{"compound": "Lu₂Ge₂O₇ (110) surface", "space_group": "C2/m", "system": "slab thickness = 16.1 Å", "method": "hybrid DFT (HSE06)", "mean NN distance [angstrom]": 1.822, "film thickness (nucleus to nucleus) [angstrom]": 15.22, "shortest interatomic distance [angstrom]": 1.726}
{"compound": "InGa₄As₂Sb₃ (100) surface", "space_group": "I4̄m2", "system": "slab thickness = 4.3 Å", "method": "DFT-PBEsol", "electron affinity (EA) [eV]": 4.12}
{"compound": "TiCu₃Zn₄", "space_group": "P4/mmm", "system": "Pd-on-Cu substitution (Pd_{Cu}) (site 3 of 3), substitution level 1/12", "method": "DFT (r2SCAN)", "substitution energy E_sub [eV]": -0.59}
{"compound": "ZrVI₆", "space_group": "P3̄1m", "system": "Te-on-I substitution (Te_{I}), substitution level 1/18", "method": "optB86b-vdW", "remark": "not the ground state", "total magnetization of the cell [μ_B]": 8, "largest single-site spin moment (m_max) [μ_B]": 2.414}
{"compound": "Ti₅Nb₅Mo₂", "space_group": "C2/m", "method": "rev-vdW-DF2", "electronic DOS in a window of about ±0.4 eV centered on the Fermi energy [states/eV per atom]": 1.454}
{"compound": "chalcopyrite CdGeAs₂", "system": "Ca-on-Cd substitution (Ca_{Cd}), substitution level 1/10", "method": "hybrid DFT (HSE06)", "calculated largest gap near EF [eV]": 0.653, "calculated gap between the highest occupied and lowest unoccupied levels [eV]": 0.653, "expt.": "undoped CdGeAs2 (I-42d): band gap 0.53 eV (0 K)"}
{"compound": "CsKNa2Te2", "space_group": "P4mm", "method": "mTASK", "calculated largest gap near EF [eV]": 5.404, "calculated gap between the highest occupied and lowest unoccupied levels [eV]": 5.404}
{"compound": "Y3PtAl3Si2", "space_group": "P-62m", "system": "(10-10) surface, 17.8 Å film", "method": "PET-OMAD-S (machine-learned potential)", "surface energy [J/m²]": 1.27}
{"compound": "Fe₈Co₂Si (100) surface", "space_group": "C2/m", "system": "slab thickness = 13.7 Å", "method": "DFT-PBEsol", "electronic DOS in a window of about ±0.2 eV centered on the Fermi energy [states/eV per atom]": 0.855, "spin polarization ratio near the Fermi energy [%]": -16.51, "largest single-site spin moment (m_max) [μ_B]": 2.726}
{"compound": "Zr2TiPtS8", "space_group": "P2/m", "method": "MACE-MPA-0+D3(BJ) (machine-learned potential)", "K0 [GPa]": 39}
{"compound": "Ba₅Mg", "space_group": "C2/m", "method": "hybrid DFT (HSE06)", "electronic DOS in a window of about ±0.2 eV centered on the Fermi energy [states/eV per atom]": 1.257}
{"compound": "Sc₄FeGa", "system": "(010) slab, film thickness ~12 Å, plane indexed on the ordered lattice, Ti replacing the outermost Sc atoms", "method": "DFT-PBEsol", "mean NN distance [angstrom]": 2.559, "distance between the outermost atomic planes [angstrom]": 9.134, "distance from a substituted site to the nearest host atom in the film [angstrom]": 2.237}